Fe$_2$BiTiO$_6$ (R3, No. 146), at 12 GPa / HSE / magnetic moment: 0.10 μB per atom
NiZnO4 (Amm2), on the lattice of NiCdO4 / rev-vdW-DF2 / DOS near E$_F$ (about ±0.2 eV): 0.581 states/eV per atom / spin polarization P close to the Fermi level: -14.16 % / maximum local spin moment: 0.124 μ_B
Rh$_6$ZrCaSi$_4$ (P6/mmm, No. 191) / MACE-MPA-0 (machine-learned potential) / enthalpy of formation: -0.86 eV/atom
GaIn$_4$As$_2$Sb$_3$ (Cm, No. 8), +1.5% biaxial strain in the (100) plane / PET-OMAD-S (machine-learned potential) / volume per atom: 31.2 Å³ per atom
Mo$_2$SSe$_2$Te (P3m1, No. 156), +1.5% biaxial strain in the (0001) plane, other dimensions held / PBE+D3(BJ) / theoretical electronic band gap: 0.36 eV
Al$_4$CuRu (P4/mmm, No. 123), -0.75% biaxial strain in the (110) plane / GGA-PBEsol / volume per atom: 16.3 Å³ per atom
tetragonal SiS$_2$ (I$\bar{4}$2d, No. 122), -3% uniaxial strain along [100] / SevenNet-l3i5 (machine-learned potential) / frequency of the lowest Γ-point optical mode (negative values denote imaginary frequencies): 101.8 cm-1
HgZnSe2 (P3m1), +0.8% biaxial strain in the (10-10) plane / GGA-PBE / volume per atom: 27.2 Å³ per atom